First-principles data

Crystal  Symmetry  System  Theory  Remark  Substitution energy E_sub [eV]
beta-WP2  -  Zr incorporated on the W sublattice, 1 of 12 replaced  LDA  doubtful: it includes the strain energy of another functional's geometry  -0.93
Si3 Ti2  Fmmm, #69  Zr incorporated on the Ti sublattice (11-fold site), 1 of 12 replaced  LDA  doubtful: it includes the strain energy of another functional's geometry  -0.45